- GdYF6 (P-3): DFT (r2SCAN) (remark: the magnetic order is undecided) highest magnetic moment on any atom 6.88 Bohr magnetons, magnetisation μ_0M 0.74 T, magnetic energy difference ΔE = E_other − E_FM (lowest-energy other order) 0.0 meV per magnetic atom
- monoclinic BaF5Mo (C2/c, No. 15): DFT (PBEsol) highest magnetic moment on any atom 1.58 Bohr magnetons, magnetisation μ_0M 0.00 T, magnetic energy difference ΔE = E_other − E_FM (lowest-energy other order) -26 meV per magnetic atom
- tetragonal CdCuLa4Mg2 (P4/mmm, No. 123): DFT (r2SCAN) highest magnetic moment on any atom 0.13 Bohr magnetons, magnetisation μ_0M 0.03 T, magnitude of the spin polarisation P at the Fermi energy 2 %, magnetic energy difference ΔE = E_other − E_FM (lowest-energy other order) 7 meV per magnetic atom
- Ba2TaMoO6 (P42/mmc): DFT (r2SCAN) highest magnetic moment on any atom 1.27 Bohr magnetons, magnetisation μ_0M 0.00 T, magnitude of the spin polarisation P at the Fermi energy 0.0 %
- rhombohedral F3V (R-3c, No. 167): r2SCAN+U+rVV10 highest magnetic moment on any atom 1.55 Bohr magnetons, magnetisation μ_0M 0.49 T, magnetic energy difference ΔE = E_other − E_FM (lowest-energy other order) 1 meV per magnetic atom
- cubic ReTe2 (Pa-3, No. 205): DFT (r2SCAN) highest magnetic moment on any atom 0.79 Bohr magnetons, magnetisation μ_0M 0.17 T, magnitude of the spin polarisation P at the Fermi energy 93 %, magnetic energy difference ΔE = E_other − E_FM (lowest-energy other order) 13 meV per magnetic atom
- triclinic Al2BeMnO6 (P-1, No. 2): DFT (r2SCAN) highest magnetic moment on any atom 2.49 Bohr magnetons, magnetisation μ_0M 0.00 T, magnetic energy difference ΔE = E_other − E_FM (lowest-energy other order) -5 meV per magnetic atom
- triclinic CrKN2Na (P-1, No. 2): DFT (r2SCAN) highest magnetic moment on any atom 1.19 Bohr magnetons, magnetisation μ_0M 0.00 T, magnetic energy difference ΔE = E_other − E_FM (lowest-energy other order) -137 meV per magnetic atom